Simulation summary

conversion of hexafluoroacetylacetonate and NH3 to hexafluoroacetylacetone (enol) and NH2 on copper (111) (all species adsorbed), Hhfac: hexafluoroacetylacetone (enol), hfac: hexafluoroacetylacetonate by RPBE//rev-vdW-DF2 (remark: a lower minimum lies just before the saddle) => activation energy relative to the separately adsorbed reactants 0.69 eV
the reaction CH2CC* + O* → CHCC* + OH* on W(110) by RPBE//rev-vdW-DF2 => activation energy relative to the separately adsorbed reactants 1.83 eV